Computed values

We ran r²SCAN on orthorhombic Ca<sub>2</sub>CuAlO<sub>5</sub> (Ima2) and found that its main component V<sub>zz</sub> of the EFG tensor at Ca is -2.29 ×10²¹ V/m², its asymmetry parameter η of the Ca EFG tensor is 0.82, its magnitude of e²qQ/h at the Ca site is 2.25 MHz, its Ca NQR frequency ν<sub>NQR</sub> (highest line) is 0.449 MHz, its main component V<sub>zz</sub> of the EFG tensor at Cu is 4.19 ×10²¹ V/m² and its asymmetry parameter η of the Cu EFG tensor is 0.26.